{"formula": "Cd2CaSe2S", "sg": "Cmc2_1, orthorhombic", "xc": "DD-r²SCANH with spin-orbit coupling", "excess of the least direct gap over the band gap by DD-r2SCANH [eV]": 0.00}